DFT results

Q: What does r²SCAN+rVV10 give for the reaction Hf-O + NH3 → Hf-NH2 + H-O of one molecule with one Hf-O bond in amorphous HfSiO4 network (at one 1.97 Å bond picked for a low transition state and for a low product, with the attacked Hf bonded to 6 O, and the leaving O to 2 Hf at an angle of 107° to the bond, with the molecule beside it, before it reacts) (remark: a learned potential made the glass; other bonds change too)?
A: The Bader atomic charge Q of the attacked hafnium centre is 2.63 e, the Bader charge of the leaving oxygen is -1.20 e, the Bader charge on the N atom of the molecule is -1.30 e and the net Bader charge on the transferring H is 0.42 e.